Calculated properties

formula & symmetry & method & remark & highest Γ-point phonon frequency [cm^-1] \\
\hline
InGa5NPSb4 & Pmm2 & PBEsol & without LO-TO splitting & 568 \\